DFT results

## hydroxylated bixbyite In2O3(111) surface with 3.4 bridging OH groups per nm², surface O atom (bonded to 3 In, and to Zn of the adsorbate; 0.4 Å below the adsorbate-free surface's top heavy atom) beside the adsorbed product of the step O-ZnEt* + H2O → O-Zn(OH)* + C2H6 (earlier: ZnEt2 binds at O-H and loses Et as C2H6), coverage 0.56 per nm²
r²SCAN+rVV10 results
remark: the product may have lower forms
smallest bond length d(O–In): 2.15 angstrom
longest O–In bond: 2.30 angstrom
distance from surface O to the bonded Zn atom of the adsorbate: 1.91 angstrom